Computed values

According to r2SCAN+rVV10, Hf0.5Zr0.5O2:Sr,Ta (3.12 and 6.25 cat%, respectively) in the monoclinic P21/c phase (zero stress, one Zr15Hf14Ta2SrO64 special quasirandom structure (SQS)) has an effective coordination number of Sr of 6.8, a mean bond length of Sr of 2.371 Å, an effective coordination number of O of 3.4 and a mean bond length of O of 2.130 Å. At the r2SCAN+rVV10 level, a rock-salt SrO supercell with 4 of its 16 Sr atoms replaced by Ba (P1, one SQS, σ_ij = 0) (remark: not checked against measurements) shows an effective coordination number of Sr of 6, a largest displacement of Sr from its ideal site of 0.07 Å and a largest displacement of O from its ideal site of 0.16 Å.